DFT results

CuVO4 in Imma
functional: hybrid DFT (HSE06)
electronic contribution to the dielectric constant: 6.48
real part of the refractive index: 2.55
Δn: 1.198
reflectivity below the band gap: 0.190
electronic polarizability: 9.80 Å³ per formula unit

trigonal As2 Ca1 Cd2 in P-3m1, no. 164, for T = 300 K
functional: DFT (r2SCAN)
lattice contribution to the thermal conductivity: 2.4 W/(m K)
isotopically pure κ_ph: 2.4 W/(m K)
lattice contribution to the thermal conductivity with 100 nm grains: 1.5 W/(m K)
lattice thermal diffusivity (D_lat): 1.4 mm²/s
constant-volume heat capacity: 1.65 MJ/(m³ K)
C_v-weighted anharmonic phonon linewidth as % of frequency: 3.8

NiSb2O6 in P42/mnm, at 300 K
functional: r2SCAN+U
a-axis lattice thermal conductivity of a single 100 nm grain: 15 W/(m K)
intragrain lattice thermal conductivity along b for a grain size of 100 nm: 15 W/(m K)
intragranular κ_lat along the c axis (grain size 100 nm): 16 W/(m K)

Zr6CoAs2 in P-62m
functional: DFT (r2SCAN)
mean on-site force constant Φ_ii of Zr: 144 N/m
mean on-site force constant Φ_ii of Co: 98 N/m
mean on-site force constant Φ_ii of As: 136 N/m

tetragonal Li1 Rb1 Se1 in P4/nmm, no. 129, for T = 300 K
functional: r2SCAN+rVV10
50% quantile of the κ_L-weighted phonon frequency distribution for a 100 nm grain size: 56 cm^-1
90% quantile of the κ_L-weighted phonon frequency distribution for a 100 nm grain size: 109 cm^-1

tetragonal Bi2 Br1 O4 Sm1 in P4/mmm, no. 123, for T = 600 K
functional: DFT (r2SCAN)
phonon frequency below which 50% of the heat is carried: 52 cm^-1
phonon frequency below which 90% of the heat is carried: 306 cm^-1

orthorhombic Mo1 S4 W1 in Cmm2, no. 35
functional: r2SCAN+rVV10
remark: without LO-TO splitting
top zone-centre optical mode: 458 cm^-1

BaMg2Al2N4 in Cm, holes
functional: r2SCAN + SOC
thermoelectric power at 900 K and a carrier density of 1e+18 cm⁻³: 785 uV/K
thermoelectric power at 900 K and a carrier density of 1e+19 cm⁻³: 587 uV/K
thermoelectric power at 900 K and a carrier density of 1e+20 cm⁻³: 390 uV/K
thermoelectric power at 900 K and a carrier density of 1e+21 cm⁻³: 206 uV/K